First-principles data

Pt5PdGe2Si in No. 38 | GGA-PBEsol | lattice constant a: 3.561 Å | lattice constant b: 11.39 Å | lattice constant c: 6.576 Å | density: 15.62 g/cm³ | mean distance to the nearest neighbour: 2.485 Å
Te2Se in No. 186, at 1.5 GPa | r²SCAN+D3(BJ) | lattice constant a: 4.033 Å | lattice constant c: 12.35 Å | density: 6.381 g/cm³ | mean distance to the nearest neighbour: 2.890 Å | shortest distance from Se to its first shell of neighbours: 2.840 Å | longest distance from Se to its first shell of neighbours: 2.840 Å
Ba2LaBiO6 in No. 12 | r2SCAN meta-GGA | lattice constant a: 10.71 Å | lattice constant b: 6.204 Å | lattice constant c: 6.270 Å | density: 6.999 g/cm³ | mean distance to the nearest neighbour: 2.257 Å | β of the conventional cell: 125.1 °
YScIn2N4 in No. 12, +1.2% biaxial strain in the (001) plane | r2SCAN meta-GGA | lattice constant a: 10.89 Å | lattice constant b: 3.377 Å | lattice constant c: 5.757 Å | density: 6.701 g/cm³ | mean distance to the nearest neighbour: 2.286 Å | shortest distance from In to its first shell of neighbours: 2.272 Å
Al3AsSb2 in No. 156 | r2SCAN meta-GGA | lattice constant a: 4.254 Å | lattice constant c: 10.44 Å | density: 4.054 g/cm³ | mean distance to the nearest neighbour: 2.567 Å
In2TeSe in No. 8, +1% uniaxial strain along [010] | HSE06+D3 | lattice constant a: 11.65 Å | lattice constant b: 4.263 Å | lattice constant c: 5.313 Å | density: 5.782 g/cm³ | mean distance to the nearest neighbour: 2.726 Å | shortest distance from In to its first shell of neighbours: 2.681 Å
LaInGa in No. 156 | GGA-PBEsol | lattice constant a: 4.531 Å | lattice constant c: 4.351 Å | density: 6.942 g/cm³ | mean distance to the nearest neighbour: 2.834 Å
Zn2Ga2O5 in R3m, -3% biaxial strain in the (10-10) plane | HSE06 hybrid DFT | lattice constant a: 3.247 Å | lattice constant c: 32.66 Å | density: 6.059 g/cm³ | mean distance to the nearest neighbour: 1.927 Å | shortest distance from O to its first shell of neighbours: 1.842 Å | longest distance from O to its first shell of neighbours: 2.164 Å
TiP-type hafnium phosphide in No. 194 | r2SCAN meta-GGA | lattice constant a: 3.665 Å | lattice constant c: 12.35 Å | density: 9.684 g/cm³ | mean distance to the nearest neighbour: 2.589 Å; vs experiment: a = 3.65 Å (hexagonal), density 9.78 g/cm³ (X-ray)
V4InC2As in No. 187 | r2SCAN meta-GGA | lattice constant a: 3.057 Å | lattice constant c: 12.38 Å | density: 6.922 g/cm³ | mean distance to the nearest neighbour: 2.210 Å
Cu2GeS2Te in No. 44 | r2SCAN meta-GGA | lattice constant a: 3.937 Å | lattice constant b: 11.47 Å | lattice constant c: 5.545 Å | density: 5.193 g/cm³ | mean distance to the nearest neighbour: 2.323 Å | shortest distance from Te to its first shell of neighbours: 2.608 Å
ZrTa2AlC2 in No. 186 | r2SCAN meta-GGA | lattice constant a: 3.183 Å | lattice constant c: 19.24 Å | density: 9.913 g/cm³ | mean distance to the nearest neighbour: 2.325 Å
InGa2P3 in No. 119, -1.2% biaxial strain in the (001) plane | r2SCAN meta-GGA | lattice constant a: 3.902 Å | lattice constant c: 17.08 Å | density: 4.433 g/cm³ | mean distance to the nearest neighbour: 2.390 Å | shortest distance from In to its first shell of neighbours: 2.515 Å | longest distance from In to its first shell of neighbours: 2.515 Å
NaCaLaF6 in No. 143, -3% biaxial strain in the (0001) plane | r2SCAN meta-GGA | lattice constant a: 5.874 Å | lattice constant c: 3.855 Å | density: 4.555 g/cm³ | mean distance to the nearest neighbour: 2.275 Å | shortest distance from Na to its first shell of neighbours: 2.242 Å | longest distance from Na to its first shell of neighbours: 2.282 Å
PNO2F6 in No. 12, at 1 GPa | HSE06+D3 (remark: doubtful: two programs disagree under rVV10) | lattice constant a: 8.571 Å | shortest distance from N to its first shell of neighbours: 1.122 Å | longest distance from N to its first shell of neighbours: 1.122 Å | change in volume: -4.386 %
TiTaMo3 in Fmm2 | r2SCAN meta-GGA | lattice constant a: 3.184 Å | lattice constant b: 4.577 Å | lattice constant c: 22.15 Å | density: 10.63 g/cm³ | mean distance to the nearest neighbour: 2.701 Å | mean distance from Ti to its 8 nearest neighbours: 2.750 Å